Simulation summary

| formula | system | method | remark | harmonic O-H stretch wavenumber [cm-1] | O-H bond length [Å] | Bader charge of H [e] |
|---|---|---|---|---|---|---|
| interstitial H in amorphous In-Sn oxide (In:Sn = 5:1) | charge +1, as a hydroxyl whose O is bonded to In at 2.24 Å, In at 2.28 Å, In at 2.40 Å, with the next O 1.87 Å from H | r2SCAN | a learned potential made the glass; this method's wavenumbers just missed their lab check | 3349 | 0.984 | 0.59 |
| H_i defect in amorphous Sn-Zn oxide, cation ratio Sn:Zn = 1:1 | charge state q = +1, hydroxyl with r(O–Zn) = 1.99, 2.07 Å, r(O–Sn) = 2.24 Å and r(H···O) = 2.31 Å to the next O | r2SCAN | a learned potential made the glass; this method's wavenumbers just missed their lab check | 3613 | 0.974 | 0.61 |
| H_i defect in amorphous In-Ti oxide, cation ratio In:Ti = 5:1 | charge state +1, H forms a hydroxyl on an O with three In neighbours (2.16, 2.31, 2.60 Å), nearest other O 2.03 Å from H | r2SCAN | a learned potential made the glass; this method's wavenumbers just missed their lab check | 3447 | 0.981 | 0.59 |
| interstitial H in amorphous In2O3 (in cells of 150 atoms) | charge state +1, H forms a hydroxyl on an O with three In neighbours (2.28, 2.31, 2.41 Å), nearest other O 2.44 Å from H | r2SCAN | a learned potential made the glass; this method's wavenumbers just missed their lab check | 3635 | 0.972 | 0.57 |
| interstitial H in amorphous In-Hf-Zn oxide (In:Hf:Zn = 3:1:2) | charge -1, as a hydroxyl whose O is bonded to In at 2.16 Å, In at 2.29 Å, In at 2.32 Å, with the next O 1.98 Å from H | r2SCAN | a learned potential made the glass; this method's wavenumbers just missed their lab check | 3351 | 0.985 | 0.59 |
| interstitial H in amorphous SnO2 | charge -1, as a hydroxyl whose O is bonded to Sn at 2.07 Å, Sn at 2.13 Å, with the next O 1.7 Å from H | r2SCAN | a learned potential made the glass; this method's wavenumbers just missed their lab check | 3225 | 0.988 | 0.64 |
| H_i defect in amorphous In-Hf oxide, cation ratio In:Hf = 5:1 | q = -1, H attached to an O that binds In at 2.10 Å and 2.20 Å, with the second-nearest O 1.73 Å from H | r2SCAN | a learned potential made the glass; this method's wavenumbers just missed their lab check | 3236 | 0.988 | 0.59 |
| hydrogen interstitial defect in amorphous In-W-Zn oxide of metal composition In:W:Zn = 3:1:2 | OH species in charge state +1, O–W bond length 2.18 Å, O–In bond length 2.19 Å, nonbonded H···O 2.07 Å to the next O | r2SCAN | a learned potential made the glass; this method's wavenumbers just missed their lab check | 3625 | 0.971 | 0.58 |
| H_i in amorphous InGaZnO<sub>4</sub> with a low mass density of 5.24 g/cm³ | q = +1, H attached to an O that binds Zn at 1.91 Å and 1.95 Å, with the second-nearest O 2.32 Å from H | r2SCAN | a learned potential made the glass; this method's wavenumbers just missed their lab check | 3688 | 0.968 | 0.60 |
| H_i defect in amorphous In-Ta oxide, cation ratio In:Ta = 5:1 | charge state +1, H forms a hydroxyl on an O with three In neighbours (2.16, 2.20, 2.35 Å), nearest other O 1.54 Å from H | r2SCAN | a learned potential made the glass; this method's wavenumbers just missed their lab check | 2726 | 1.014 | 0.63 |
| hydrogen interstitial defect in amorphous In-Sn-Zn oxide of metal composition In:Sn:Zn = 4:1:1 | OH species in charge state -1, O–Sn bond length 2.08 Å, O–In bond length 2.20 Å, nonbonded H···O 1.57 Å to the next O | r2SCAN | a learned potential made the glass; this method's wavenumbers just missed their lab check | 2390 | 1.036 | 0.62 |
| hydrogen interstitial defect in amorphous In-Sn-Zn oxide of metal composition In:Sn:Zn = 3:1:2 | hydrogen forming a hydroxyl on oxygen bound to In, Zn and In at 2.13, 2.18 and 2.38 Å, closest other O 2.15 Å from H, charge state +1 | r2SCAN | a learned potential made the glass; this method's wavenumbers just missed their lab check | 3630 | 0.971 | 0.57 |